First-principles data

At the SOGGA11 level, Ca6InGaO2 (Fm-3m) (remark: doubtful: the cell and its end members may not have kept one structure) shows a Ca$_{3}$InO–Ca$_{3}$GaO mixing energy (Pm$\bar{3}$m endmembers as reference) of 2.110 meV atom⁻¹.